According to GGA-PBEsol, a CaZnF4(010) slab in #65 (14.1 Å slab) has a specific surface energy of 0.47 J/m^2. At the GGA-PBEsol level, a rutile CrO2(001) slab (5.8 Å slab) shows a specific surface energy of 1.42 J/m^2. At the r²SCAN level, a NiTeSe(11-20) slab in #156 (9.3 Å slab) (remark: doubtful: it includes the strain energy of another functional's geometry) shows a specific surface energy of 0.65 J/m^2. According to PW91, the (010) surface of Y3Ru in Pnma (13.6 Å film) (remark: doubtful: it includes the strain energy of another functional's geometry) has a specific surface energy of 1.10 J/m^2. According to GGA-PBE, a WGeSi(110) slab in #107 (7.0 Å slab) has a specific surface energy of 1.90 J/m^2. At the r²SCAN level, the (010) surface of AlGaAs2 in Cm (11.9 Å film) (remark: doubtful: it includes the strain energy of another functional's geometry) shows a specific surface energy of 0.71 J/m^2. At the PBEsol+D3(BJ) level, a chalcopyrite CdSnAs2(110) slab (4.3 Å slab) (remark: doubtful: it includes the strain energy of another functional's geometry) shows a specific surface energy of 0.68 J/m^2. According to r²SCAN, a SnPb2S3(001) slab in #71 (12.4 Å slab) (remark: doubtful: it includes the strain energy of another functional's geometry) has a specific surface energy of 0.28 J/m^2. According to GGA-PBEsol, a BeGeAs2(11-20) slab in #160 (7.7 Å slab) (remark: doubtful: it includes the strain energy of another functional's geometry) has a specific surface energy of 0.90 J/m^2. According to GGA-PBE, a rock-salt ZrN(110) slab (9.6 Å slab) (remark: doubtful: it includes the strain energy of another functional's geometry) has a specific surface energy of 2.52 J/m^2. According to PBE+D4, the (11-20) surface of CSi3 in R3m (10.0 Å film) (remark: doubtful: it includes the strain energy of another functional's geometry) has a specific surface energy of 1.11 J/m^2. At the GGA-PBE level, a quartz-type GeO2(0001) slab (5.8 Å slab) shows a specific surface energy of 1.53 J/m^2. At the MACE-MPA-0 (machine-learned potential) level, a Na2MnCl4(010) slab in #55 (5.9 Å slab) shows a specific surface energy of 0.25 J/m^2. At the GGA-PBEsol level, the (110) surface of TaNbC2 in P4/mmm (8.9 Å film) shows a specific surface energy of 1.76 J/m^2. At the r²SCAN level, the (100) surface of Ru2CoAl3 in Cmmm (6.2 Å film) shows a specific surface energy of 2.47 J/m^2. According to GGA-PBEsol, a BaCP2(10-10) slab in #166 (4.5 Å slab) has a specific surface energy of 0.20 J/m^2.